Simulation summary

insertion reaction TaI5 + SiCl2 → Ta(SiCl2I)I4 in the gas phase
functional: ωB97X-D3(BJ)
remark: the bond is only partly broken in the product
Ta···I distance for the cleaved bond in the product: 3.01 Å
MBO(Ta···I) for the cleaved bond in the product: 0.50
newly formed Ta–Si bond distance in the product: 2.57 Å
product Mayer bond order for the newly created Ta–Si bond: 0.87
newly formed Si–I bond distance in the product: 2.49 Å
product Mayer bond order for the newly created Si–I bond: 0.92

gaseous TaI4⁻, triplet, anion of: tantalum tetraiodide
functional: ωB97X-D3(BJ)
Ta(center)–I(ligand) distance: 2.673 Å
θ_min(I–Ta–I): 109 degrees
max. bond angle I-Ta-I: 110 degrees

ligand-transfer intermediate in the gas-phase reaction TaI5 + Al(CH3)2Cl → TaClI4 + Al(CH3)2I, singlet, with both the old and the new bonds
functional: ωB97X-D3(BJ)
scissile Ta–I bond distance: 2.86 Å
Ta-I MBO (bond broken on reaction): 0.72
scissile Al–Cl bond distance: 2.29 Å
Al-Cl MBO (bond broken on reaction): 0.61
r(Ta–Cl) for the bond made in the reaction: 2.56 Å
Mayer bond order of the Ta–Cl bond formed in the reaction: 0.58

gaseous TaI, name: tantalum monoiodide
functional: ωB97X-D3(BJ)
remark: a ground state's spin is unsure
internuclear separation R(Ta–I): 2.620 Å